We ran DFT-r2SCAN on a (3 0 1)-oriented surface of tetragonal Cd2Nb2O7 (cadmium pyroniobate) (space group I4_1md) (remark: perhaps lowered by a distortion) and found that its γ_surf is 1.26 J/m². When the hexagonal Ta3B4As (0001) surface (space group P-6m2) is calculated with DFT-r2SCAN (remark: on the Ta side of (0001), next to Ta), the r2SCAN H2O* dissociation barrier is 0.46 eV, the H2O dissociation TS energy (r2SCAN) is -0.34 eV and the energy of dissociatively adsorbed H2O with adjacent fragments, using the r²SCAN functional is -2.59 eV. When hexagonal UPt3 is calculated with DFT-r2SCAN, the net magnetic moment μ is 0.47 μB per atom. We ran DFT-r2SCAN on He in an interstitial position (He_i) in delta-Pd2Al3 (space group P-3m1) (remark: in a cell of 15 atoms) and found that its single-atom helium binding energy in the host is -1.23 eV and its relaxation volume of one He interstitial is 3.4 Å³. We ran r2SCAN+U+rVV10 on monoclinic Cs2Y2Ti3O10 (space group C2/c) and found that its ρ_calc is 5.22 g/cc and its ΔE vs. competing phases is 11 meV per atom. When hexagonal Sr2CuZn (space group P6_3/mmc) is calculated with r2SCAN+rVV10, the area-weighted mean surface energy from the Wulff construction is 0.56 J/m², the surface area fraction of the dominant form on the equilibrium crystal shape is 30 %, the flatness of the equilibrium crystal habit is 1.95, the elongation of the Wulff shape is 1, the ECS sphericity is 0.88 and the formation energy ΔEf for a 5 nm crystallite is 0.027 eV per atom. When O-site F (F_O) in ilmenite-type zinc metagermanate (space group R-3) is calculated with a hydrogen-like model (on r2SCAN+rVV10's band mass) (remark: a hydrogen-like estimate), the F donor level below the conduction band minimum (HSE06) is 0.02 eV and the HSE06-calculated depth ΔE of the deepest defect level from the closer of Ec and Ev is 0.02 eV. When monoclinic BaIn4O7 (space group C2/c) is calculated with DFT-r2SCAN, the V/N is 18.8 Å3/atom. When AcW4Mo2N9 (space group Cm) is calculated with DFT-r2SCAN, the ρ_calc is 10.51 g/cc, the ΔE vs. competing phases is 93 meV per atom, the cohesive energy is 6.31 eV per atom and the density of states at the Fermi level is 0.05 per eV per atom. When Fe2OsAl2 (space group I4/mmm) is calculated with DFT-r2SCAN, the V/N is 13.0 Å3/atom. When HgAsO3I (space group P-1) is calculated with DFT-HSE06, the computed direct band gap is 2.31 eV and the computed band-gap energy (incl. SOC) is 2.03 eV. When K2GeAs2 (space group Ibam) is calculated with the study of doping limits (r2SCAN, against HSE06's band edges), the VBM-referenced Fermi energy at the hole-doping limit is -0.46 eV and the n-type doping limit below the CBM is -0.33 eV.